Simulation summary

Within hybrid DFT (HSE06), BeMgCdSSe2 (Pmn21) (2 + 2 superlattice) is found to have a mean nearest-neighbour (NN) distance of cadmium for a coordination number of 4 of 2.594 Å.